Simulation summary

Task: estimate the DFT-PBE result for TiSiC2 [P3m1] (on the lattice of TaSiC2).
Answer: computed smallest direct gap 1.168 eV

Q: What does HSE06@PBE give for Mg2ZnO3 [Immm] (+1% biaxial strain in the (010) plane)?
A: The computed smallest direct gap is 4.796 eV.